First-principles data

DFT (r2SCAN) gives the (1-10) face of Rb4B9S9 (space group P-1) (top layer S, then Rb) a specific surface energy of 0.15 J/m2.
hybrid DFT (HSE06) predicts that the (010) face of Ca2Mg2As3 (space group C2/m) (top layer Ca2Mg2As3, then Ca2Mg2As3, from the bulk band edges) has an E_vac − E_VBM of 4.24 eV.
r2SCAN+rVV10 with HSE06 band edges gives a Mg antisite on the Zn site in ordered Mg0.25Cd0.25Zn0.5Se (space group I-42m) (at the chemical potential limit most favorable to the defect) a formation energy in the 0 charge state with the Fermi level at the valence band maximum of 0.00 eV.
hybrid DFT (HSE06) gives Mg-site Li in MgZrN2 (space group R-3m) a trap level E_t − E_v (0/1-) of 0.00 eV and a trap depth E_c − E_t (0/1-) of 2.04 eV.
r2SCAN+U predicts that the (10-14) surface of MgMn(CO3)2 (space group R-3) (ending in O over O and MgMnC2O2, from the bulk band edges) has an EA of 1.95 eV.
DFT (r2SCAN) predicts that an isolated As solute atom in FeAl3Si2 (space group Pbcn) (remark: it replaces Si; with a chemical potential of 0.0 eV for the replaced atom) has an impurity solution energy relative to its pure element of 0.00 eV.
r2SCAN with HSE06 band edges gives Nb-site W in ordered LiTa0.25Nb0.75O3 (space group R3) (at (0, 0, 0.11), Wyckoff 3a) (remark: further charges may be stable) a trap level E_t − E_v (1+/0) of 4.25 eV and a trap depth E_c − E_t (1+/0) of 0.79 eV.
r2SCAN+rVV10 predicts that the (0001) face of CrVS4 (space group P-6m2) (top layer S, then Cr and, on the other side, top layer S, then V) has a γ_avg of 0.18 J/m2, a cleavage energy E_cl of 23.0 meV/Å² and an average isotropic surface stress (positive = tensile) of 0.0 N/m.
DFT (r2SCAN) gives the (103) face of Sr2Ti2As2OF2 (space group I4/mmm) (top layer TiO, then As and, on the other side, top layer As, then F) a γ_avg of 0.89 J/m2 and an average isotropic surface stress (positive = tensile) of 1.5 N/m.
DFT (r2SCAN) gives the (010) face of Mg3V2O8 (space group Cmce) (top layer a half layer of MgO2, then VO2, from the bulk band edges) an E_vac − E_VBM of 8.78 eV.
hybrid DFT (HSE06) predicts that the (011) surface of K2MoOCl5 (space group Pnma) (ending in KCl over Cl and OCl, from the bulk band edges) has an EA of 3.86 eV.
hybrid DFT (HSE06) predicts that the complex formed by Si-site Ga and Si-site vanadium in 4H-SiC has a binding energy E_b for Ga(Si)^{1-} + V(Si)^{1+} ⇌ (Ga(Si)–V(Si))^{0} (energy cost of separating the pair) of 0.63 eV, a binding energy E_b for Ga(Si)^{1-} + V(Si)^{0} ⇌ (Ga(Si)–V(Si))^{1-} (energy cost of separating the pair) of 0.14 eV and a binding energy E_b for Ga(Si)^{1-} + V(Si)^{1-} ⇌ (Ga(Si)–V(Si))^{2-} (energy cost of separating the pair) of -0.48 eV.